DFT results

- single Cu adatom on the Ru(0001) surface whose outermost layer is one-quarter Bi: transition-state theory on RPBE with PBEsol's prefactor (remark: not checked against measurements; the clean slab's structure differs between functionals; the added element's arrangement is assumed) surface-diffusion hop rate per path, lowest-barrier direction, 25 °C 3200 s⁻¹, surface-diffusion hop rate per path, lowest-barrier direction, 100 °C 220000 s⁻¹, surface-diffusion hop rate per path, lowest-barrier direction, 250 °C 2.7e+07 s⁻¹, surface-diffusion hop rate per path, lowest-barrier direction, 400 °C 3.9e+08 s⁻¹
- single rhodium atom on the (110) face of copper: transition-state theory on PBEsol with r2SCAN+rVV10's prefactor (remark: the same calculation in r2SCAN+rVV10 missed its lab check on barriers) surface-diffusion hop rate per path, lowest-barrier direction, 25 °C 90000 s⁻¹, surface-diffusion hop rate per path, lowest-barrier direction, 100 °C 2.8e+06 s⁻¹, surface-diffusion hop rate per path, lowest-barrier direction, 250 °C 1.4e+08 s⁻¹, surface-diffusion hop rate per path, lowest-barrier direction, 400 °C 1.2e+09 s⁻¹